Computed values

Compound & Symmetry & Method & Result \\
\hline
Ba$_{2}$NiH$_{4}$ & C2/c & r2SCAN meta-GGA & EFG tensor eigenvalue V$_{zz}$ for Ni -2.19 ×10²¹ V/m²; nickel electric field gradient (EFG) asymmetry parameter 0.17; magnitude of the Ni quadrupole coupling constant 8.56 MHz; max. NQR freq. (Ni) 4.30 MHz \\
YScPtZn & F-43m & r2SCAN meta-GGA & density of states at the Fermi level with spin-orbit coupling 0.47 per eV per atom; cohesive energy with SOC 4.51 eV atom⁻¹ \\